1. Rb2PdI6 (space group I4/m): BLYP (remark: doubtful: the gap is so narrow that the bands may be inverted) harmonic average of the effective mass of holes over crystal directions 1.044 m_0
2. thortveitite-type Cd2V2O7: DFT (PBEsol) harmonic average of the effective mass of holes over crystal directions 2.003 m_0, isotropic shear modulus μ (Hill approximation) 27.91 GPa, polycrystalline Young's modulus (Hill) 76.15 GPa, Voigt-Reuss-Hill Poisson ratio ν_VRH 0.364, longitudinal wave speed cL in a polycrystal 5.245 km/s, transverse acoustic velocity vT in polycrystalline form 2.424 km/s